{"compound": "NiPdPtFe", "space_group": "Pmmm, #47", "system": "biaxially strained by -3% in the (010) plane", "method": "GGA-PBEsol", "computed E_g [eV]": 0.00}
{"compound": "MoS2 (moly disulfide)", "system": "ultrathin sheet", "method": "HSE06@PBE", "computed E_g [eV]": 2.18}
{"compound": "GeS2 (germanium disulphide)", "space_group": "Ibam, #72", "system": "biaxially strained by -1.2% in the (001) plane", "method": "HSE06+D3(BJ)", "computed E_g [eV]": 3.01, "expt.": "unstrained GeS2 (amorphous): optical gap = 3.15 eV"}
{"compound": "TlI (thallium monoiodide)", "space_group": "F-43m, #216", "method": "rev-vdW-DF2", "computed E_g [eV]": 2.39, "expt.": "TlI (Cmcm): band gap = 2.79 eV"}